Simulation summary

Compound & Symmetry & Theory & Result & observed \\
\hline
Tl3ScU2Se6 & C2/m & r2SCAN+rVV10 shifted to the HSE06 gap & refractive index at 589 nm for light polarized at 41° to a 1.90; refractive index n at 41° from [010] (λ = 589 nm) 2.19; refractive index at 589 nm nearly normal to the ab plane 2.97 & - \\
metascolecite (CaAl$_2$Si$_3$O$_{10}$·2H$_2$O) & - & r2SCAN shifted to the HSE06 gap & refractive index along the b axis at 589 nm 1.49; refractive index at 589 nm for light polarized at 12° to a 1.49; refractive index at 32° from [001] at a wavelength of 589 nm 1.51 & CaSi3Al2O10(H2O)2 (metascolecite): refractive index = 1.523 (at 589 nm, mean index, partly dehydrated scolecite) \\